{"formula": "low-density a-InGaZnO4 (ρ = 5.53 g/cm³)", "case": "O atom (bonded to 1 In, 2 Ga and 1 Zn; to 1 In and 2 Ga without the defect; 3.09 Å from the defect) at interstitial H (charge -1; as a hydroxyl; nearest metals Ga at 2.4 Å, In at 2.8 Å, In at 2.8 Å, Ga at 2.9 Å and Zn at 2.9 Å)", "xc": "r2SCAN meta-GGA", "remark": "not checked against measurements; a learned potential made the glass; it may ionize in a larger cell; metals trap two of the electrons, and in HSE06 such forms are almost never as stable as charge +1; includes a lasting rearrangement of the glass; without the cell's charged background, about 0.2 eV higher per unit of positive charge; with the core hole its sign may differ", "initial-state chemical shift of the O 1s binding energy from its mean in the defect-free film [eV]": 0.52, "ΔEB(O 1s, initial state) with respect to the same site in the defect-free cell [eV]": -0.32}